At the PET-OMAD-S (machine-learned potential) level, ordered Hf₀.₄Zr₀.₆N (space group R3̄m, #166) (+2.4% uniaxial strain along [1-100]) shows a volume per atom of 11.7 Å^3/atom.